First-principles data

amorphous In-Ga-Zn oxide (In:Ga:Zn = 10:1:1), In atom (bonded to 5 O at 2.08 to 2.20 Å), defect-free, quenched sample 5
functional: LAK on r2SCAN geometries
remark: such values missed their lab check, which had only other elements; a learned potential made the glass
QCC C_Q for In-115: 253 MHz

amorphous mixed oxide of indium, gallium and zinc in the atomic proportions 3:2:1, In atom (bonded to 5 O; 2.68 Å from the defect) at interstitial H (charge -1; as H on metal; nearest metals In at 1.9 Å, In at 2.2 Å, In at 2.7 Å, In at 2.8 Å and Ga at 2.9 Å)
functional: HSE06 on r2SCAN geometries
remark: such values missed their lab check, which had only other elements; a learned potential made the glass; usually not the lowest form at this charge
QCC C_Q for In-115: 286 MHz

indium zinc oxide (amorphous, 5 In per 1 Zn), In atom (bonded to 6 O at 2.11 to 2.28 Å), quenched structure 6, no defects
functional: r2SCAN with semicore states
remark: such values missed their lab check, which had only other elements; a learned potential made the glass
QCC C_Q for In-115: 206 MHz

indium gallium oxide (amorphous, 2 In per 1 Ga), In atom (with a share of the trapped electrons; neighbours O at 2.18, 2.20, 2.23 and 2.27 Å; nearest metal Ga at 2.64 Å; 2.55 Å from the defect) at interstitial H (charge -1; as a hydroxyl; nearest metals In at 2.6 Å, In at 2.8 Å, In at 2.8 Å, In at 2.8 Å and Ga at 2.8 Å)
functional: HSE06 on r2SCAN geometries
remark: such values missed their lab check, which had only other elements; a learned potential made the glass; metals trap two of the electrons, and in HSE06 such forms are almost never as stable as charge +1; includes a lasting rearrangement of the glass
QCC C_Q for In-115: -218 MHz
asymmetry parameter η of the electric field gradient tensor: 0.57